| Crystal | Space group | Case | Method | Superconducting temperature with 0.1 electrons per atom [K] | Superconducting temperature by anisotropic theory with 0.1 electrons per atom [K] | Electron-phonon coupling λ with 0.1 electrons per atom | Logarithmic mean energy of the phonons that couple with 0.1 electrons per atom [meV] |
|---|---|---|---|---|---|---|---|
| Janus SnSeS | P3m1, trigonal | carriers: electrons, per-atom: 0.1 | PBEsol | 9.5 | 9.5 | 0.91 | 13.3 |